Formula  System  Method  Remark  Free-surface minus interface segregation energy per solute atom (Rice-Wang, negative = embrittling), with the solute on the Cu fracture surface [eV]
palladium at the coincidence-lattice interface of copper (111) with the nitrogen-terminated (111) face of TiN  one solute atom per 0.66 nm², matched at 4:3 surface cells, rotated by 30°, TiN strained by -2.4% and -2.4%  RPBE  the same calculation in r2SCAN missed its lab check; an idealized interface, with no sites tried inside the TiN  -0.10